According to GW (G0W0 from r2SCAN), Y$_2$VPO$_8$ [I$\bar{4}$m2, tetragonal] has a calculated widest gap near the Fermi level of 5.866 eV and a calculated gap between filled and empty levels of 5.866 eV.

At the OFR2 level, YAu$_2$Al$_2$ [I4/mmm, tetragonal] shows a density of states within about 0.2 eV of the Fermi level of 0.476 states/eV per atom.

According to PBEsol, N substituting for O (6-fold site) in Ba2Lu2O5 [P4/mmm] (1 in 20) has a net spin moment of the cell of 0.921 μB and a largest spin moment on one atom of 0.303 μB.

At the vdW-DF3-opt2 level, a (110) film of Sc2HfGa (about 9 Å thick (on the ordered crystal's own axes), with Al for the outermost Ga) shows a density of states within about 0.2 eV of the Fermi level of 1.344 states/eV per atom.

According to SevenNet-0 (machine-learned potential), LaGd$_2$Al$_3$F$_{18}$ [Immm, orthorhombic] has a volume of 17.1 Å³ per atom.

At the r2SCAN+rVV10 level, a neutral N-site vacancy (site 2 of 2) in CoN$_2$O$_2$I [Pnma, orthorhombic] (simulation box of 48 atoms) shows a calculated widest gap near the Fermi level of 0.570 eV and a calculated gap between filled and empty levels of 0.523 eV.

At the SevenNet-0 (machine-learned potential) level, a neutral Hf antisite on the Fe site (site 2 of 3) in Hf$_6$Fe$_5$Ni [Immm, orthorhombic] (supercell size: 24 atoms, reference: pure elements) (remark: doubtful: it relaxed to a cell whose proportions differ from the given one's by over 8%) shows a formation energy of 2.02 eV.

According to LDA (VWN), Au replacing Co in Ru$_6$CoAg [P4/mmm, tetragonal] (on 1 of 4 sublattice sites) has a density of states within about 0.4 eV of the Fermi level of 1.363 states/eV per atom.

At the OFR2 level, Pd replacing Cd in rock-salt CdS (on 1 of 27 sublattice sites) (remark: doubtful: it includes the strain energy of another functional's geometry) shows a substitution energy of 1.12 eV.

According to HSE12s, Ag substituting for Cu (7-fold site) in SrCuBi [R3m] (1 in 8) has a density of states within about 0.4 eV of the Fermi level of 0.090 states/eV per atom.

At the HSE06 level, a (001) film of Rh2Ni3 (about 13 Å thick ({110} on the underlying cubic axes), with Cu for the outermost Ni) (remark: doubtful) shows a work function of 4.68 eV.

At the PBEsol level, the (010) surface plane of HfSnGe$_2$O$_8$ [Imm2, orthorhombic] (9.9 Å thick film) shows an ionization potential of 7.05 eV.